Calculated properties

Crystal & System & Functional & Remark & Result \\
\hline
AlFI$_3$(a) → AlFI$_2$(a) + I(a) on IrAl(110)-Al/Ir & - & optB88-vdW//rev-vdW-DF2 & this method puts whole depositions too far uphill; a bond is so stretched that an adsorbate may be little more than its pieces & Δ$_r$E for separately adsorbed species -0.47 eV \\
reaction Ru(cod)* → Ru(cyclo[CCH2CH2CHCHCH2CH2CH])* + H* on Ru(0001) & cod: 1,5-cyclooctadiene & RPBE//rev-vdW-DF2 & this method puts whole depositions too far uphill & Δ$_r$E for separately adsorbed species -0.09 eV \\
the reaction RuCl(CO)* → Ru(CO)* + Cl* on Al-terminated RuAl(100) & - & RPBE//rev-vdW-DF2 & this method puts whole depositions too far uphill & Δ$_r$E for separately adsorbed species -0.30 eV \\
amorphous Al$_2$O$_3$ surface bearing 7.2 OH groups per nm² & reaction O-H* + AlMe2(OiPr) → O-AlMe2* + iPrOH (AlMe2(OiPr) = isopropoxodimethylaluminium), 1.11 nm² cell & r2SCAN+rVV10 & not checked against measurements; includes a surface proton's move; one patch of a glass that a learned potential made; the slab has a lower form & reaction energy to the adsorbed products, relative to the separated reactants -2.42 eV; reaction energy from the separated reactants to the separated products -1.79 eV; energy cost of desorbing the volatile by-product 0.62 eV \\
reaction Co(Cp)* → Co* + (Cp)* on Co/Si-terminated CoSi2(110) & - & optB88-vdW//rev-vdW-DF2 & this method puts whole depositions too far uphill & Δ$_r$E for separately adsorbed species -0.53 eV \\
OH-terminated wz-CoO(0001), 5.7 bridge-bonded OH per nm², a model for cobalt's native oxide & reaction MoCl5 → MoCl4* + Cl* at a full inhibitor layer of butanethiol (bound by BuSH + OH* → C4H9S* + H2O; 5.7 per nm²), 1.40 nm² cell & optB88-vdW//r2SCAN+rVV10 & not checked against measurements; a surface atom is drawn up, over an unknown barrier; other bonds change too; this method nearly closes the oxide's gap & reaction energy to the adsorbed products, relative to the separated reactants -0.49 eV \\
splitting of SiBr$_2$CH$_3$* into CH$_3$* and SiBr$_2$* on the tetragonal WSi$_2$(112) surface with silicon as the outermost layer & - & r2SCAN+rVV10//rev-vdW-DF2 & not checked against measurements & Δ$_r$E for separately adsorbed species -0.34 eV \\
Al(CH$_3$CH(CH$_2$)CH$_3$)* + H* → Al* + CH$_3$CH(CH$_3$)CH$_3$* on Al/Rh-terminated RhAl(110) & - & r2SCAN+rVV10//rev-vdW-DF2 & this method puts whole depositions too far uphill & Δ$_r$E for separately adsorbed species 0.57 eV \\
elementary step acacH* → acac* + H* on the (111) surface of copper & Hacac: acetylacetone (enol), acac: acetylacetonate & rev-vdW-DF2 & not checked against measurements & Δ$_r$E for separately adsorbed species 0.09 eV \\
pristine Mo(110) & reaction MoCl5 → MoCl4* + Cl* at a full inhibitor layer of methanesulfonic acid (bound by MeSO3H → CH3SO3* + ½ H2; 5.9 per nm²), less one molecule per cell,, 1.54 nm² cell & r2SCAN+rVV10 & not checked against measurements; the reference layer relaxed to a lower form & reaction energy to the adsorbed products, relative to the separated reactants -1.57 eV \\
amorphous HfO$_2$ surface bearing 6.7 OH groups per nm² & reaction O-[C4H12NSi]* + Hf(OtBu)4 → O-Hf(OtBu)3* + [C4H12NSi]OtBu (Hf(OtBu)4 = tetrakis(tert-butoxo)hafnium) at a full inhibitor layer of bis(dimethylamino)dimethylsilane (bound by SiMe2(NMe2)2 + H* → SiC4H12N* + C2H7N; 1.7 per nm²), 1.19 nm² cell & HSE06-D3(BJ)//r2SCAN+rVV10 & not checked against measurements; one patch of a glass that a learned potential made & reaction energy to the adsorbed products, relative to the separated reactants -0.14 eV \\
reaction Al(hfac)(CH3)* → Al(hfac)* + CH3* on Al-terminated θ-CuAl2(001) & hfac: hexafluoroacetylacetonate & RPBE//rev-vdW-DF2 & this method puts whole depositions too far uphill & Δ$_r$E for separately adsorbed species 0.88 eV \\
4H-SiC(000$\bar{1}$) with bilayer-height steps and H termination away from the reaction site & reaction Cl* + H* → HCl(g) (recombinative desorption) at an atom of a step's edge and a top atom bonded to it (Si-Cl and C-H), 2.62 nm² cell & ωB97M-V//r2SCAN+rVV10 & not checked against measurements & energy change of reaction, final state = separated products 4.06 eV; ΔE$_{rxn}$ (adsorbed products, before desorption) 3.71 eV; energy needed to release the adsorbed product into the gas phase 0.35 eV \\
cleavage of hydrogen from surface-bound CH$_3$NCH$_2$, with CH$_2$NCH$_2$ and H both staying adsorbed, on tetragonal MoSi$_2$(112) terminated by silicon & - & optB88-vdW//rev-vdW-DF2 & not checked against measurements & Δ$_r$E for separately adsorbed species -0.42 eV \\
elementary step CHC* → C2* + H* on the Al-terminated (110) surface of γ-TiAl & - & r2SCAN+rVV10//rev-vdW-DF2 & not checked against measurements; the slab's lower magnetic state isn't used & Δ$_r$E for separately adsorbed species 0.28 eV \\
reaction of adsorbed TaNI$_3$ with adsorbed H to form adsorbed TaNI$_2$ and HI on the N-terminated (10$\bar{1}$1) surface of ε-TaN & - & r2SCAN+rVV10//rev-vdW-DF2 & this method puts whole depositions too far uphill & Δ$_r$E for separately adsorbed species 1.88 eV \\
CH$_3$N(a) → CH$_3$(a) + N(a) on the Co(0001) facet & - & r2SCAN+rVV10//rev-vdW-DF2 & not checked against measurements & Δ$_r$E for separately adsorbed species 0.30 eV \\
reaction cyclo[CH2CH2CH2CH2CH]* → cyclo[CH2CH2CH2CHCH]* + H* on Si-terminated TiSi(210) (axes b < c < a) & - & RPBE//rev-vdW-DF2 & not checked against measurements & Δ$_r$E for separately adsorbed species 0.20 eV \\
amorphous SiO$_2$ slab with 4.1 Si-bound CH$_3$ groups per nm² of surface & etch step (*O)3Si(CH3) + H2O(g) → (*O)3Si(OH) + CH4(g) (H2O replacing CH3), at the Si that starts bonded to O at 1.62, O at 1.64, O at 1.67 and C at 1.85 Å, whose 1.85 Å bond breaks, 1.45 nm² cell & r2SCAN+rVV10 & not checked against measurements; may include the release of crowding strain; one patch of a glass that a learned potential made; one site of one small amorphous model & reaction energy from separated reactants to separated products -1.24 eV; reaction energy before product desorption (relative to isolated reactants) -1.44 eV; energy required to desorb the volatile reaction product 0.20 eV \\
HCO(a) → CO(a) + H(a) on NiSi(111)-Ni/Si & - & RPBE//rev-vdW-DF2 & not checked against measurements & Δ$_r$E for separately adsorbed species 0.24 eV \\
Si(111) covered by 1 ML H (one per top Si atom) & etch step H(g) → H (on the site's own Si), with the surface's Si-Si (the named bond) parted, which frees SiH2(OH)2 (the first reaction of H• near the Si-Si back bond of (*Si)SiH(OH)2), 1.15 nm² cell & HSE06-D3(BJ)//r2SCAN+rVV10 & not checked against measurements; its electronic state is in doubt & reaction energy referenced to the separated reactants -1.20 eV \\
fragmentation of surface-bound Mo(C$_6$H$_6$)(NH$_3$) into surface-bound Mo(C$_6$H$_6$) and NH$_3$ on the (001) face of beta-Mo$_2$N terminated by molybdenum and nitrogen & - & r2SCAN+rVV10//rev-vdW-DF2 & this method puts whole depositions too far uphill; close to its periodic image, so may depend on the cell's size; the program warned about an electronic state & Δ$_r$E for separately adsorbed species 0.00 eV \\
bond scission in adsorbed HCN yielding CN* + H* on the Si/Ti-terminated (131) plane of the C54 polymorph of TiSi$_2$ (Miller indices for a < b < c) & - & r2SCAN+rVV10//rev-vdW-DF2 & not checked against measurements; the surface itself rearranges & Δ$_r$E for separately adsorbed species 0.14 eV \\
elementary step HCO* + * → CH* + O* on Al$_3$Ta(110) with Al termination & - & r2SCAN+rVV10//rev-vdW-DF2 & not checked against measurements & Δ$_r$E for separately adsorbed species -1.73 eV \\